orthorhombic La2PdGa3 [Fmmm] was studied in PET-OMat-S (machine-learned potential), where its energy of formation equals -0.75 eV per atom.

Within PET-OMat-S (machine-learned potential), trigonal VSn2S4Se2 [P-3m1] (remark: doubtful: it includes the strain energy of another functional's geometry) is found to have an energy of formation of -0.41 eV per atom.